Calculated properties

With GGA-PBEsol, we obtain for Cd3GaC (space group Pm-3m, cubic) a ΔHf of 0.78 eV/atom.

With PBE+D3(BJ), we obtain for W3VS4Se4 (space group P-6m2, hexagonal) a ΔHf of -0.75 eV/atom.